| crystal | space group | theory | mean interband ε2 from 800 to 2500 nm |
|---|---|---|---|
| As₄Au₃La₂Pd | P4̄m2 | DFT-r2SCAN | 30 |
| Ge₅Ni₃Pr₂ | Ibam | DFT-r2SCAN | 40 |
| HfCu5Au6 | Immm | DFT-r2SCAN | 45 |
| ScSiZn | P6₃/mmc | DFT-r2SCAN | 22 |
| Ca₃CuGa₃Ge₂ | P6̄2m | DFT-r2SCAN | 28 |
| Al₃Ge₂PtSr₃ | P6̄2m | DFT-r2SCAN | 19 |
| Au₂Ho₂Sn | P4₂/mnm | DFT-r2SCAN | 42 |
| ScMg3Au12 | P4/mmm | DFT-r2SCAN | 36 |
| Co₄Mn₃V | I4/mmm | DFT-r2SCAN | 45 |
| Cu₄Ni₄Rh | I4/mmm | DFT-r2SCAN | 48 |
| BiLa₂Pd₉ | P4/mmm | DFT-r2SCAN | 28 |
| Al₂BaSr | Amm2 | DFT-r2SCAN | 18 |
| Ge₂Hf₃Mn₃Si | P6̄2m | DFT-r2SCAN | 31 |
| IrPt₇Rh₄ | P3̄m1 | DFT-r2SCAN | 70 |
| Ir₅La₇ | C2/m | DFT-r2SCAN | 28 |
| Pt₂S₂Y₇ | Imm2 | DFT-r2SCAN | 26 |
| Rh₂SiSn | P2₁/c | DFT-r2SCAN | 22 |
| Ag2Zn | C2/c | DFT-r2SCAN | 35 |
| Ti6MnRu5 | Immm | DFT-r2SCAN | 12 |
| GaZnZr₂ | P4/mmm | DFT-r2SCAN | 33 |
| AgCuY₂ | P4/mmm | DFT-r2SCAN | 29 |
| PdPt₂Ti | P4/mmm | DFT-r2SCAN | 29 |
| AuC₂Ta₃ | P6₃/mmc | DFT-r2SCAN | 50 |
| Al₂Sr | P4/nmm | DFT-r2SCAN | 18 |
| Ti2MoNi9 | P4/mmm | DFT-r2SCAN | 38 |
| Ir₂Ta₃V₃ | Pmm2 | DFT-r2SCAN | 58 |
| AuGa₄PtY₂ | Amm2 | DFT-r2SCAN | 27 |
| HfNiSc | Pnma | DFT-r2SCAN | 28 |
| Y6Ru5Cu | Immm | DFT-r2SCAN | 32 |
| niobium gallium carbide | R3m | DFT-r2SCAN | 19 |
| Ca2YHfAs4 | P2/m | DFT-r2SCAN | 13 |
| BBa₂GaPt₆ | R3̄m | DFT-r2SCAN | 25 |